Calculated properties

compound  symmetry  case  functional  remark  result
Cu$_{3}$In$_{2}$  C2/m  -  DFT-PBEsol  -  min. optical phonon freq. at Γ (imag. as negative) 74.40 cm⁻¹
In$_{4}$N$_{3}$Sb  Pm  -  GFN1-xTB (tight binding)  doubtful: it relaxed to a cell whose proportions differ from the given one's by over 8%  min. optical phonon freq. at Γ (imag. as negative) 22.14 cm⁻¹
MgZnSSe  R3m  biaxial ε$_{∥}$ = +1.5%, (10$\bar{1}$0) plane  DFT (r2SCAN)  -  min. optical phonon freq. at Γ (imag. as negative) 41.77 cm⁻¹; mean electronic dielectric constant ε$_{∞}$ 4.922; directionally averaged long-wavelength refractive index 2.219
MgZnSe$_{2}$  R3m  -  DFT-PBEsol  -  min. optical phonon freq. at Γ (imag. as negative) 49.67 cm⁻¹; mean electronic dielectric constant ε$_{∞}$ 6.006; directionally averaged lattice thermal conductivity κ$_{L}$ at 300 K 11.37 W m⁻¹ K⁻¹; basal-plane (⊥ c) lattice thermal conductivity at T = 300 K 11.93 W m⁻¹ K⁻¹; c-axis lattice thermal conductivity at 300 K 10.24 W m⁻¹ K⁻¹; directionally averaged lattice thermal conductivity at 300 K without isotope scattering 11.92 W m⁻¹ K⁻¹
Ga$_{3}$Al$_{2}$AsP$_{4}$  Imm2  -  DFT (r2SCAN)  -  min. optical phonon freq. at Γ (imag. as negative) 75.41 cm⁻¹
CaAuCd$_{3}$  I4mm  -  DFT (r2SCAN)  -  min. optical phonon freq. at Γ (imag. as negative) 59.80 cm⁻¹
Sr3V2O8  R-3m  -  DFT-PBEsol  -  min. optical phonon freq. at Γ (imag. as negative) -76.95 cm⁻¹; mean electronic dielectric constant ε$_{∞}$ 3.913; directionally averaged long-wavelength refractive index 1.978; birefringence (n$_{e}$ − n$_{o}$) 0.012
Co$_{2}$FeAl  Fm$\bar{3}$m  biaxial ε$_{∥}$ = -3%, (001) plane  HISS  -  min. optical phonon freq. at Γ (imag. as negative) 233.8 cm⁻¹
Mg$_{2}$CoSn  P6$_{3}$/mmc  -  DFT (r2SCAN)  -  min. optical phonon freq. at Γ (imag. as negative) 83.60 cm⁻¹
Y3CdAl3Ge2  P-62m  -  DFT-PBEsol  -  min. optical phonon freq. at Γ (imag. as negative) 87.06 cm⁻¹; phonon-limited basal-plane resistivity at 300 K 59.78 μΩ-cm; c-axis ρ$_{e}$-ph at 300 K 95.28 μΩ-cm; total EPC strength λ 0.432; conduction-electron mean free path at 300 K 4.757 nm
K2NaIrH6  Fm-3m  -1.6% biaxial strain in the (110) plane  DFT (r2SCAN)  -  min. optical phonon freq. at Γ (imag. as negative) 129.7 cm⁻¹; mean electronic dielectric constant ε$_{∞}$ 3.239; directionally averaged long-wavelength refractive index 1.800
Na$_{2}$LaBiS$_{4}$  P2/m  +1% [100] uniaxial strain  DFT-PBEsol  -  min. optical phonon freq. at Γ (imag. as negative) 54.47 cm⁻¹; mean electronic dielectric constant ε$_{∞}$ 6.639; directionally averaged long-wavelength refractive index 2.577
Ta$_{2}$Mo$_{5}$  I4/mmm  -  HISS  -  min. optical phonon freq. at Γ (imag. as negative) 75.93 cm⁻¹
Sc$_{3}$CuGaAl$_{2}$Ge$_{2}$  Amm2  -  DFT-PBEsol  -  min. optical phonon freq. at Γ (imag. as negative) 123.2 cm⁻¹; total EPC strength λ 0.371; conduction-electron mean free path at 300 K 5.647 nm
Cu$_{2}$GaAlO$_{4}$  Pmma  -  PET-OMAD-S (machine-learned potential)  -  min. optical phonon freq. at Γ (imag. as negative) 57.63 cm⁻¹; directionally averaged lattice thermal conductivity κ$_{L}$ at 300 K 18.97 W m⁻¹ K⁻¹; directionally averaged lattice thermal conductivity at 300 K without isotope scattering 19.21 W m⁻¹ K⁻¹
CrPb$_{2}$  P6$_{4}$22  -  PET-OMat-S (machine-learned potential)  -  min. optical phonon freq. at Γ (imag. as negative) -32.33 cm⁻¹
HfNbCN  Pmma  -  DFT-PBEsol  -  min. optical phonon freq. at Γ (imag. as negative) 136.0 cm⁻¹; total EPC strength λ 0.523; conduction-electron mean free path at 300 K 5.740 nm
Hf$_{3}$ZrO  Pm$\bar{3}$m  -  DFT (LDA)  -  min. optical phonon freq. at Γ (imag. as negative) 115.2 cm⁻¹
Ti$_{6}$Al$_{2}$O  P$\bar{3}$m1  with the lattice vectors of Ti$_{6}$In$_{2}$O  MACE-MPA-0 (machine-learned potential)  -  min. optical phonon freq. at Γ (imag. as negative) 95.54 cm⁻¹
Hg$_{2}$GeSiAs$_{4}$  I$\bar{4}$  -  DFT (r2SCAN)  -  min. optical phonon freq. at Γ (imag. as negative) 25.96 cm⁻¹
SrBePH  P3m1  -  DFT (r2SCAN)  -  min. optical phonon freq. at Γ (imag. as negative) 190.6 cm⁻¹
TaPt$_{2}$  Cmcm  -  PET-MAD-S 1.6 (machine-learned potential)  -  min. optical phonon freq. at Γ (imag. as negative) 59.47 cm⁻¹
In$_{2}$AlAs$_{3}$  P3m1  -  DFT (r2SCAN)  -  min. optical phonon freq. at Γ (imag. as negative) 41.88 cm⁻¹; directionally averaged lattice thermal conductivity κ$_{L}$ at 300 K 19.75 W m⁻¹ K⁻¹; basal-plane (⊥ c) lattice thermal conductivity at T = 300 K 21.54 W m⁻¹ K⁻¹; c-axis lattice thermal conductivity at 300 K 16.15 W m⁻¹ K⁻¹; directionally averaged lattice thermal conductivity at 300 K without isotope scattering 19.77 W m⁻¹ K⁻¹
NbPt  P2/m  -  DFT-PBEsol  -  min. optical phonon freq. at Γ (imag. as negative) 91.09 cm⁻¹